First-principles data

[rMS-RPBEl] LaPdAgSn2 (P4/nmm), (100) surface, 4.6 Å film (remark: doubtful: it includes the strain energy of another functional's geometry): γ_surf = 0.9 J/m²